{"compound": "added Pt atom in a-Ti35Al15N50", "system": "relaxed from the largest voids, mean over sites", "method": "PBEsol on r²SCAN geometries", "remark": "the same calculation in r2SCAN missed its lab check; a learned potential made the glass; other atoms move most in some hops; the glass settled further at some sites; single hops understate the barrier to diffusion", "min Em (single hop) [eV]": 1.46, "solution energy at the transition state of the lowest-barrier hop (bulk Pt reference) [eV]": 1.57}